- ordered CdSe0.5Te0.5 (R3m, No. 160), -3.6% equibiaxial strain in (0001): DFT (PBEsol) mean in-plane stress, positive in tension -2.911 GPa
- Sr2HfRuO6 (P4/mmm, No. 123), -1.6% equibiaxial strain in (100): DFT (PBE) mean in-plane stress, positive in tension -5.298 GPa
- Ga5BAs6 (P3m1, No. 156), +3% biaxial strain in (10-10), no Poisson relaxation: DFT (PBEsol) mean in-plane stress, positive in tension 4.822 GPa
- Si3As4 (P31c, No. 159), -3.6% equibiaxial strain in (0001): r2SCAN meta-GGA mean in-plane stress, positive in tension -4.635 GPa